Simulation summary

GGA-PBEsol predicts that Ti2TaRe [I4/mmm, #139] has a logarithmic average phonon frequency ω_log of 19.1 meV, a defect-free London length λ_L of 51 nm, a superconducting coherence length in the clean limit of 37 nm, a superconducting gap variation over the Fermi surface of 32 % and a λ⟨ω²⟩ of 359 meV².
GGA-PBEsol gives Hf2NS [P63/mmc, #194] a logarithmic average phonon frequency ω_log of 20.6 meV, a defect-free London length λ_L of 47 nm, a superconducting coherence length in the clean limit of 122 nm, a superconducting gap variation over the Fermi surface of 42 % and a λ⟨ω²⟩ of 621 meV².
GGA-PBEsol gives LiNb2Se4 [R-3m] a logarithmic average phonon frequency ω_log of 16.3 meV, a defect-free London length λ_L of 101 nm, a superconducting coherence length in the clean limit of 98 nm, a superconducting gap variation over the Fermi surface of 53 % and a λ⟨ω²⟩ of 238 meV².
GGA-PBEsol predicts that SbS2 [R-3m, #166] has a logarithmic average phonon frequency ω_log of 12.6 meV, a defect-free London length λ_L of 74 nm, a superconducting coherence length in the clean limit of 21 nm, a superconducting gap variation over the Fermi surface of 62 % and a λ⟨ω²⟩ of 298 meV².
GGA-PBEsol gives LuWRe [Imma, #74] a logarithmic average phonon frequency ω_log of 14.7 meV and a λ⟨ω²⟩ of 66 meV².
GGA-PBEsol predicts that LiTi3P4 [R-3m, #166] has a logarithmic average phonon frequency ω_log of 24.5 meV, a defect-free London length λ_L of 91 nm, a superconducting coherence length in the clean limit of 137 nm, a superconducting gap variation over the Fermi surface of 73 % and a λ⟨ω²⟩ of 437 meV².
r²SCAN gives YScRu2Rh2 [Imm2, #44] a logarithmic average phonon frequency ω_log of 14.9 meV, a clean-limit London penetration depth (r2SCAN) of 57 nm, a clean-limit coherence length (r2SCAN) of 150 nm, a spread of SC gap Δ(k) over the FS, r2SCAN of 58 % and an electron–phonon coupling constant times mean square phonon energy in r2SCAN of 172 meV².
GGA-PBEsol gives OsHg3 [Pm-3m, #221] a logarithmic average phonon frequency ω_log of 8.1 meV, a λ⟨ω²⟩ of 13 meV² and a μ₀H_c(0 K) of 0 mT.
r²SCAN gives ZrBeB [P63/mmc] a logarithmic average phonon frequency ω_log of 36.2 meV, a clean-limit London penetration depth (r2SCAN) of 42 nm, a clean-limit coherence length (r2SCAN) of 480 nm, a spread of SC gap Δ(k) over the FS, r2SCAN of 43 % and an electron–phonon coupling constant times mean square phonon energy in r2SCAN of 944 meV².
GGA-PBEsol gives PdAl [P213, #198] a logarithmic average phonon frequency ω_log of 20.7 meV and a λ⟨ω²⟩ of 139 meV².
GGA-PBEsol predicts that La3Ge [Pm-3m, #221] has a logarithmic average phonon frequency ω_log of 8.1 meV, a defect-free London length λ_L of 65 nm, a superconducting coherence length in the clean limit of 18 nm, a superconducting gap variation over the Fermi surface of 13 % and a λ⟨ω²⟩ of 121 meV².
GGA-PBEsol predicts that MgIn2 [Cmmm] has a logarithmic average phonon frequency ω_log of 8.3 meV, a defect-free London length λ_L of 30 nm, a superconducting coherence length in the clean limit of 874 nm, a superconducting gap variation over the Fermi surface of 33 % and a λ⟨ω²⟩ of 76 meV².
GGA-PBEsol gives CaGa2 [P63/mmc] a logarithmic average phonon frequency ω_log of 16.0 meV and a λ⟨ω²⟩ of 44 meV².
GGA-PBEsol gives pyrite CuS2 a logarithmic average phonon frequency ω_log of 19.1 meV, a defect-free London length λ_L of 55 nm, a superconducting coherence length in the clean limit of 310 nm, a superconducting gap variation over the Fermi surface of 28 % and a λ⟨ω²⟩ of 293 meV².
GGA-PBEsol gives BaLaAu2Sb2 [P-3m1, #164] a logarithmic average phonon frequency ω_log of 6.7 meV, a defect-free London length λ_L of 104 nm, a superconducting coherence length in the clean limit of 291 nm, a superconducting gap variation over the Fermi surface of 64 % and a λ⟨ω²⟩ of 37 meV².
GGA-PBEsol gives CuTe [P-3m1, #164] a logarithmic average phonon frequency ω_log of 8.1 meV, a defect-free London length λ_L of 49 nm, a superconducting coherence length in the clean limit of 1675 nm and a λ⟨ω²⟩ of 59 meV².
GGA-PBEsol gives fluorite PaO2 a logarithmic average phonon frequency ω_log of 32.9 meV, a defect-free London length λ_L of 71 nm, a superconducting coherence length in the clean limit of 1147 nm and a λ⟨ω²⟩ of 560 meV².
GGA-PBEsol predicts that A15 Nb3Si has a logarithmic average phonon frequency ω_log of 18.0 meV, a defect-free London length λ_L of 76 nm, a superconducting coherence length in the clean limit of 6 nm, a superconducting gap variation over the Fermi surface of 48 % and a λ⟨ω²⟩ of 589 meV².
GGA-PBEsol predicts that Ba2Tl3Ga [Cm] has a logarithmic average phonon frequency ω_log of 7.4 meV and a λ⟨ω²⟩ of 23 meV².
GGA-PBEsol gives Mg3GaN [Pm-3m, #221] a logarithmic average phonon frequency ω_log of 22.7 meV and a λ⟨ω²⟩ of 302 meV².
r²SCAN gives Tc2RuC [P-6m2, #187] a logarithmic average phonon frequency ω_log of 30.4 meV, a clean-limit London penetration depth (r2SCAN) of 37 nm, a clean-limit coherence length (r2SCAN) of 605 nm, a spread of SC gap Δ(k) over the FS, r2SCAN of 33 % and an electron–phonon coupling constant times mean square phonon energy in r2SCAN of 649 meV².
GGA-PBEsol predicts that Ni5PdGaTe2 [I4mm, #107] has a logarithmic average phonon frequency ω_log of 10.4 meV and a λ⟨ω²⟩ of 52 meV².
GGA-PBEsol gives InP3 [R-3m, #166] a logarithmic average phonon frequency ω_log of 20.4 meV, a λ⟨ω²⟩ of 193 meV² and a μ₀H_c(0 K) of 0 mT.
GGA-PBEsol gives Mg3Ir2H5 [Cm, #8] a logarithmic average phonon frequency ω_log of 30.7 meV, a defect-free London length λ_L of 74 nm, a superconducting coherence length in the clean limit of 4768 nm and a λ⟨ω²⟩ of 1652 meV².
GGA-PBEsol predicts that LiBeGe [F-43m, #216] has a logarithmic average phonon frequency ω_log of 24.5 meV, a defect-free London length λ_L of 33 nm, a superconducting coherence length in the clean limit of 285 nm, a superconducting gap variation over the Fermi surface of 9 % and a λ⟨ω²⟩ of 688 meV².
GGA-PBEsol gives LiTc2B2 [P4/mbm, #127] a logarithmic average phonon frequency ω_log of 36.2 meV and a λ⟨ω²⟩ of 592 meV².
GGA-PBEsol predicts that 1T-Nb2CS2 [P-3m1, #164] has a logarithmic average phonon frequency ω_log of 23.9 meV, a defect-free London length λ_L of 64 nm, a superconducting coherence length in the clean limit of 478 nm, a superconducting gap variation over the Fermi surface of 45 % and a λ⟨ω²⟩ of 512 meV².
GGA-PBEsol gives RhPtPbSb [P3m1, #156] a logarithmic average phonon frequency ω_log of 9.1 meV, a defect-free London length λ_L of 38 nm, a superconducting coherence length in the clean limit of 580 nm, a superconducting gap variation over the Fermi surface of 73 % and a λ⟨ω²⟩ of 82 meV².
GGA-PBEsol gives ScBeB [P-6m2, #187] a logarithmic average phonon frequency ω_log of 29.3 meV, a defect-free London length λ_L of 47 nm, a superconducting coherence length in the clean limit of 46 nm, a superconducting gap variation over the Fermi surface of 51 % and a λ⟨ω²⟩ of 1130 meV².
GGA-PBEsol predicts that La4InAl3 [Amm2, #38] has a logarithmic average phonon frequency ω_log of 11.0 meV and a λ⟨ω²⟩ of 54 meV².
GGA-PBEsol predicts that Li2HgPb [P4/mmm, #123] has a logarithmic average phonon frequency ω_log of 7.2 meV, a defect-free London length λ_L of 33 nm, a superconducting coherence length in the clean limit of 526 nm, a superconducting gap variation over the Fermi surface of 23 % and a λ⟨ω²⟩ of 138 meV².
GGA-PBEsol predicts that half-Heusler MgNiSb has a logarithmic average phonon frequency ω_log of 17.3 meV and a λ⟨ω²⟩ of 105 meV².